## InIrF6 in C2/m
r²SCAN+rVV10 results
energy above hull: 77 meV/atom
cohesive energy: 4.06 eV/atom
density: 6.68 g/cm³
formation energy with spin-orbit coupling: -2.131 eV/atom

## sodium chromium uranium selenide (Na3Cr3USe8) in R-3m
DFT (r2SCAN) results
electron mass (in the ab plane): 0.82 m_e
electron mass (along c): 2.3 m_e

## Rb<sub>3</sub>NaNp<sub>3</sub>S<sub>8</sub> in #166
r²SCAN+rVV10 results
sizes of spin moments (with spin-orbit coupling, Np): 2.76 μB

## MnRhAs<sub>6</sub> in #12
DFT (r2SCAN) results
plasma frequency: 2.27 eV
rms Fermi velocity: 3.68 ×10⁵ m/s
resistivity times mean free path: 38.0 ×10⁻¹⁶ Ω m²
lowest plasma frequency: 2.20 eV
highest plasma frequency: 2.34 eV
resistivity times mean free path along best axis: 36.2 ×10⁻¹⁶ Ω m²

## TmMn4Al8 in I4/mmm
DFT (r2SCAN) results
volume: 15.3 Å³ per atom

## Fr<sub>3</sub>BeH<sub>5</sub> in #140
hybrid DFT (HSE06) results
calculated band gap: 3.36 eV

## ScRh<sub>2</sub>Sn in #139
DFT (r2SCAN) results
resistivity times mean free path along worst axis: 46.3 ×10⁻¹⁶ Ω m²

## NiV<sub>3</sub>O<sub>8</sub> in #5
r²SCAN+U results
shear modulus: 9.4 GPa
Young's modulus: 10.8 GPa
Poisson ratio: -0.43
density: 2.44 g/cm³
hydrostatic bulk modulus: 1.5 GPa
universal anisotropy index: 3.9